DFT results

| crystal | space group | system | theory | remark | result | measured |
|---|---|---|---|---|---|---|
| Rh4Ni3PtGe4 | P-43m | at a pressure of 6 GPa | r2SCAN+SOC | - | DOS within ~0.4 eV of E_F 0.423 states/eV per atom | - |
| Nb11W | Immm | -1.5% [010] uniaxial strain | hybrid DFT (HSE06) | - | DOS within ~0.4 eV of E_F 1.092 states/eV per atom | - |
| Hf2TaFe4Ge4 | Immm | - | DFT (PBEsol) | - | DOS within ~0.4 eV of E_F 0.894 states/eV per atom; spin polarization near E_F -25.87 %; largest atomic spin magnetic moment 1.069 μB | - |
| Zr2Ti5C3N4 | R3m | ε_biax = -1.2% in the (0001) plane | DFT (PBEsol) | - | DOS within ~0.4 eV of E_F 0.304 states/eV per atom; total energy per atom referenced to zero strain 5.222 meV/atom; mean in-plane stress σ_∥ (positive = tensile) -6.631 GPa | - |
| WHf3S4Se4 | Cm | Cm-type order, 50% pairs of dissimilar atoms | DFT (r2SCAN) | doubtful: a label or description may not fit the structure that was computed | DOS within ~0.4 eV of E_F 0.379 states/eV per atom; total-energy difference E − E(ordered R3m) 1.003 meV/atom | - |
| TaNb5N6 | Amm2 | - | DFT (PBEsol) | - | DOS within ~0.4 eV of E_F 0.151 states/eV per atom | - |
| Ag2CoAu9 | C2/m | - | mBEEF | - | DOS within ~0.4 eV of E_F 0.347 states/eV per atom; spin polarization near E_F -25.66 %; largest atomic spin magnetic moment 2.169 μB | - |
| Ta2Sn3Te10 | P-3m1 | - | hybrid DFT (HSE06) | - | DOS within ~0.4 eV of E_F 0.358 states/eV per atom | - |
| NbS2 | P63/mmc | - | DFT (LDA) | - | DOS within ~0.4 eV of E_F 0.600 states/eV per atom | - |
| Sn3SSe3Te2 | P3m1 | P3m1-type order, 25% pairs of dissimilar atoms | rev-vdW-DF2 | - | DOS within ~0.4 eV of E_F 0.363 states/eV per atom | - |
| Ga5BP4Sb2 | Pmm2 | - | TM | - | DOS within ~0.4 eV of E_F 0.054 states/eV per atom | - |
| Au8In2Bi | P-1 | - | OFR2 | - | DOS within ~0.4 eV of E_F 0.320 states/eV per atom | - |
| Nb3Mo13 | Amm2 | ε_biax = -2.4% in the (001) plane | N12 | - | DOS within ~0.4 eV of E_F 0.575 states/eV per atom | - |
| Mg3CdHf4Pd6 | Pm | - | DFT (PBEsol) | doubtful: the average over energy may be far from the value at the Fermi level itself, and can even change the other way | DOS within ~0.4 eV of E_F 0.645 states/eV per atom | - |
| Sn4S6TeSe | Pm | - | rev-vdW-DF2 | - | DOS within ~0.4 eV of E_F 0.306 states/eV per atom | - |
| Ti12AlSi5C6 | P-62m | - | DFT (PBEsol) | - | DOS within ~0.4 eV of E_F 0.370 states/eV per atom | - |
| Ti8CdCu3 | C2/m | - | vdW-DF-cx | - | DOS within ~0.4 eV of E_F 0.893 states/eV per atom | - |
| Ge3Sn8C | P3m1 | -1.5% biaxial strain in the (0001) plane | rMS-RPBEl | - | DOS within ~0.4 eV of E_F 0.173 states/eV per atom | - |
| W6Mo3Cr3C7N5 | P1 | ε_biax = +1% in the (001) plane | SOGGA | - | DOS within ~0.4 eV of E_F 0.347 states/eV per atom | - |
| alpha-Sr2CrO4 | I4/mmm | ++− spin pattern | DFT (r2SCAN) | - | DOS within ~0.4 eV of E_F 0.446 states/eV per atom; spin polarization near E_F 20.91 %; largest atomic spin magnetic moment 1.798 μB; ΔE relative to the FM-initialised state 70.64 meV per Cr atom | - |
| V5Si3 | I4/mcm | - | DFT (r2SCAN) | - | DOS within ~0.4 eV of E_F 0.703 states/eV per atom; arithmetic mean of the Voigt and Reuss shear moduli 129.7 GPa; aggregate Young's modulus Y (VRH) 322.1 GPa; second-order elastic constant C11 428.1 GPa; second-order elastic constant C12 111.3 GPa; second-order elastic constant C13 104.8 GPa | shear modulus = 101 GPa, Young's modulus = 257 GPa (D8m) |
| HfMo3Se2Te6 | P3m1 | - | hybrid DFT (HSE06) | - | DOS within ~0.4 eV of E_F 0.126 states/eV per atom | - |
| TaNbRu4 | P-3m1 | - | HISS | - | DOS within ~0.4 eV of E_F 0.752 states/eV per atom | - |
| HfVO4 | P-42_1m | keeping the HfNbO4 lattice | DFT (r2SCAN) | - | DOS within ~0.4 eV of E_F 0.200 states/eV per atom; spin polarization near E_F 99.98 %; largest atomic spin magnetic moment 1.071 μB | - |